compound & symmetry & experimental value & functional & remark & formation energy per atom [eV atom⁻¹] \\
\hline
triclinic AuPSe₄ & P1̄ & - & rVV10 & - & 0.01 \\
GeN & Pnnm & - & DFT-r2SCAN & doubtful: two programs disagree under PBEsol & -0.04 \\
cubic VPd₂Al & Fm3̄m & - & SCAN+rVV10 & not the ground state & -0.60 \\
tetragonal ZrVSb & I4/mmm & - & AM05 & doubtful: it includes the strain energy of another functional's geometry & -0.49 \\
orthorhombic TaNb₃Au & Cmmm & - & DFT-PBEsol & - & -0.08 \\
monoclinic SnSi₂Ge₃ & Cm & - & DFT-r2SCAN & - & 0.05 \\
monoclinic Sr₅MgSe₆ & C2/m & - & PET-MAD-S 1.6 (machine-learned potential) & - & -2.20 \\
cubic Sr₂TiRuO₆ & Fm3̄m & - & DFT-HSE06 & - & -2.57 \\
In3BN3P & P3m1 & - & SCAN & doubtful: it includes the strain energy of another functional's geometry & -0.15 \\
cubic LiTlC & F4̄3m & - & PET-OMat-S (machine-learned potential) & - & 0.77 \\
Ni2Si & Fm-3m & Ni2Si (anti-PbCl2 type, low-temperature form, Pnma): formation enthalpy -132 kJ/mol (298 K) & r2SCAN+rVV10 & - & -0.37 \\
triclinic AgZnInTe₂Se & P1 & - & DFT-r2SCAN & - & -0.48 \\